DFT results

Calculations on TaNi4IrBi2 in P4/mmm, #123 with r2SCAN yield a magnetic moment per atom of 0.00 μB per atom.
Calculations on Y4Sb3O in I-42d, #122 with r2SCAN (remark: the magnetic order is undecided) yield a magnetic moment per atom of 0.11 μB per atom.
Calculations on W3TeF16 in P1, #1 with r²SCAN+rVV10 yield a magnetic moment per atom of 0.00 μB per atom.
Calculations on Ca2BiAt in P63/mmc, #194 with r²SCAN+rVV10 yield a magnetic moment per atom of 0.00 μB per atom.
With r2SCAN, we obtain for LiMgCuAl in I-4m2, #119 a magnetic moment per atom of 0.00 μB per atom.
With r2SCAN, we obtain for K4Li4Mo3Se7 in Fm-3m, #225 a magnetic moment per atom of 0.00 μB per atom.
Calculations on Ca4CuB3N6 in Im-3m, #229 with r²SCAN+rVV10 yield a magnetic moment per atom of 0.00 μB per atom.
With r2SCAN, we obtain for Mg2FeIr5B2 in P4/mbm, #127 a magnetic moment per atom of 0.00 μB per atom.
With r2SCAN, we obtain for IrCu2Zn in C2/m, #12 a magnetic moment per atom of 0.00 μB per atom.
Calculations on K2PbSi3O9 in P63/m with r2SCAN yield a magnetic moment per atom of 0.00 μB per atom.
Calculations on TlSr2TaO6 in P21/c, #14 with r2SCAN yield a magnetic moment per atom of 0.00 μB per atom.
Calculations on Bi2MoO6 in C2, #5 with r²SCAN+D4 yield a magnetic moment per atom of 0.00 μB per atom.
Calculations on RbSc2OTe2 in P4/mmm, #123 with r2SCAN yield a magnetic moment per atom of 0.00 μB per atom.
Calculations on InGaAs2 in Pna21, #33 with r2SCAN yield a magnetic moment per atom of 0.00 μB per atom.
With r2SCAN, we obtain for Hf2GeSiAs2 in P-4m2 a magnetic moment per atom of 0.00 μB per atom.
Calculations on cubic MgO2 with r²SCAN+rVV10 yield a magnetic moment per atom of 0.00 μB per atom.
With r2SCAN, we obtain for Hf3PdSb7 in Pnma, #62 a magnetic moment per atom of 0.00 μB per atom.
With r2SCAN, we obtain for Sc2AuIn in P4/mmm, #123 a magnetic moment per atom of 0.00 μB per atom.
Calculations on MgHgTe2 in R3m with HSEsol yield a magnetic moment per atom of 0.00 μB per atom.
With r²SCAN+U, we obtain for Zn5Ni24RuO30 in C2/m, #12 a magnetic moment per atom of 0.00 μB per atom.
With r2SCAN, we obtain for Mg2Sc2Zr6C3N7 in P-3m1, #164 a magnetic moment per atom of 0.00 μB per atom.
With r2SCAN, we obtain for UAu2Al2 in P4/nmm, #129 a magnetic moment per atom of 0.00 μB per atom.
Calculations on Hf5In2H4 in I4/mmm, #139 with r2SCAN yield a magnetic moment per atom of 0.00 μB per atom.
Calculations on Ra2BaSrRu2O9 in P63/mmc, #194 with r2SCAN yield a magnetic moment per atom of 0.00 μB per atom.
With r²SCAN+rVV10, we obtain for Ca3CdO4 in Cmmm, #65 a magnetic moment per atom of 0.00 μB per atom.
Calculations on Zn2Fe3RhO8 in R-3m with r²SCAN+U yield a magnetic moment per atom of 0.00 μB per atom.
Calculations on Ba3AlO3NHF in P212121, #19 with r²SCAN+rVV10 yield a magnetic moment per atom of 0.00 μB per atom.
With r²SCAN+rVV10, we obtain for In2SeS2 in I41md, #109 a magnetic moment per atom of 0.00 μB per atom.
With r²SCAN+U, we obtain for Nb9Cu6Pb6O in Immm, #71 a magnetic moment per atom of 0.00 μB per atom.
With r2SCAN, we obtain for Zr4Be2Si2C7 in P-3m1, #164 a magnetic moment per atom of 0.00 μB per atom.
With HSE06, we obtain for LuAgS2 in R-3m, #166 a magnetic moment per atom of 0.00 μB per atom.
Calculations on TlYTeSe in R3m, #160 with r2SCAN yield a magnetic moment per atom of 0.00 μB per atom.